Computed values

4H-SiC [P63mc], Na on Si's site, 4H polytype, quasi-cubic (k) Si site, neutral, 3 unpaired electrons, 1e20 defects/cm³, 300 K, relaxation-time approximation
functional: PBEsol (partly with r2SCAN force constants) + T-matrix and Boltzmann transport
remark: the same calculation in r2SCAN missed its lab check; leaves out scattering by the defect's spin or reorientation; the change in the bonds probably reaches beyond the atoms calculated; from a small supercell, whose images affect the defect strongly
phonon frequency at 50% cumulative lattice thermal conductivity: 2.6 THz
phonon mean free path (MFP) at which cumulative κ reaches 50% of the total: 1400 nm

zinc blende Ge0.5Si0.5, In_Si center, modeled as ordered, q = -1 defects at 1E20/cm³, 300 K, single-mode relaxation-time approximation, no phonon scattering by electrons or holes
functional: HSE06 (partly with r2SCAN force constants) + T-matrix and Boltzmann transport
remark: the same calculation in r2SCAN missed its lab check on dopants that give free carriers; the real, disordered material conducts heat much less well
phonon frequency at 50% cumulative lattice thermal conductivity: 1.4 THz
phonon mean free path (MFP) at which cumulative κ reaches 50% of the total: 540 nm

zinc blende gallium monoarsenide, P_Ga center, defect charge q = 0, n_def = 1 × 10^20 cm^-3, T = 300 K, RTA solution
functional: r2SCAN + T-matrix and Boltzmann transport
remark: this method missed its lab check
phonon frequency at 50% cumulative lattice thermal conductivity: 2.5 THz
phonon mean free path (MFP) at which cumulative κ reaches 50% of the total: 56 nm

diamond cubic Si [Fd-3m], Co on Si's site, charge +1, no free-carrier scattering, 1e20 defects/cm³, 300 K, relaxation-time approximation
functional: PBEsol (partly with r2SCAN force constants) + T-matrix and Boltzmann transport
remark: the same calculation in r2SCAN missed its lab check on dopants that give free carriers; from a small supercell, whose images affect the defect strongly; sensitive to a small gap between the defect's levels
phonon frequency at 50% cumulative lattice thermal conductivity: 1.5 THz
phonon mean free path (MFP) at which cumulative κ reaches 50% of the total: 1500 nm